## RbAgO2 in Cmcm
HSE06 results
calculated band gap: 2.8 eV

## Rb2DyHoTe4 in P2/m
HSE06 results
remark: 4f levels left out
calculated band gap: 1.9 eV

## CoFeAlSe4 (cobalt iron aluminum selenide) in P4122
r2SCAN results
calculated band gap: 0.4 eV

## Ba2AcPaN4 (barium actinium protactinium nitride) in P2/m
HSE06 results
calculated band gap: 0.5 eV

## ordered Hg0.5Zn0.5Te in Cm
HSE06 results
calculated band gap: 1.0 eV

## Mg-Ru-Ag-In compound Mg3RuAg2In3 in P-62m
r2SCAN results
calculated band gap: 0.0 eV

## PuOsGeH2 in Cmcm
HSE06 results
calculated band gap: 0.0 eV

## ordered W0.5Mo0.5Te1.5Se0.5 in P-6m2
HSE06 results
calculated band gap: 0.4 eV

## Na8UO6 (sodium uranium oxide) in R-3
HSE06 results
calculated band gap: 0.0 eV

## C10H4ClMnO4S in P-1
HSE06 results
calculated band gap: 3.2 eV

## C18H46Cl2N2O2Si2 in P-1
HSE06 results
calculated band gap: 6.6 eV

## C13H17ClN4O4 in P21
r2SCAN+rVV10 results
calculated band gap: 3.6 eV